RPBE gives an ordered alloy with Se substituting for 1 of 16 Si atoms in Si (Fd3̄m) (F4̄3m Si₁₅Se cell, zero net charge, (111)[112̄] shear deformation with all other strains free to relax) (remark: not checked against measurements; earlier instabilities weren't tested) an ideal shear strength τ_max (first peak of true stress vs. strain) of 6.19 GPa, an engineering shear strain γm corresponding to the stress maximum of 35 % and a relative change in ideal shear strength τ_max vs. the pure host of -20.6 %. r²SCAN predicts that Ge (Fd3̄m) (under (110)[11̄0] shear, all other stress components relaxed) (remark: this method missed its lab check) has an ideal shear strength τ_max (first peak of true stress vs. strain) of 7.27 GPa and a theoretical strength as a fraction of the shear modulus (τth/μ) of 0.180. GGA-PBEsol predicts that an ordered alloy with B substituting for 1 of 6 Al atoms in AlN (P6₃mc) (wurtzite phase, neutral Al₅BN₆ cell with P31m symmetry, sheared on the (101̄0) plane in the [1̄21̄0] direction, all other stresses relaxed to zero) (remark: not checked against measurements; earlier instabilities weren't tested) has an ideal shear strength τ_max (first peak of true stress vs. strain) of 18.6 GPa, an engineering shear strain γm corresponding to the stress maximum of 21 % and a relative change in ideal shear strength τ_max vs. the pure host of 11.1 %.